PBEsol gives Ta3NbSn2O12 in P1 a volume of 12.9 Å³ per atom.